Simulation summary

According to HSE06 on r2SCAN+rVV10 geometries, a coherent periodic TiO2/GeO2 multilayer in the anatase structure with (100)-oriented layers (repeating sequence of 2 then 1 cation planes, unstressed cell) (remark: not checked against measurements) has an energy relative to 0.667 anatase TiO2 + 0.333 rutile GeO2 of 101.0 meV per formula unit.